DFT results

LAK ΔSCF on r2SCAN geometries run on m-HfO2(010) sandwiched by Pt(111) electrodes, Hf atom (bonded to 6 O at 2.01 to 2.23 Å and 1 Pt at 3.43 Å; 2.2 Å from the defect's centre; 2.6 Å into the monoclinic HfO2(010) from the electrode's outer plane) at an O vacancy (4.1 Å into the monoclinic HfO2(010) from the electrode's outer plane) in a stack (remark: atoms' shifts narrowly missed their lab check; one small model of the interface; atoms move off their sites; the defect has rebonded away from its first site; the oxide's binding energies are probably too high) finished: offset of the solid's Fermi-referenced Hf 4f binding energy from the vacuum-referenced Hf 4f ionization energy of gaseous HfF4 = -8.97 eV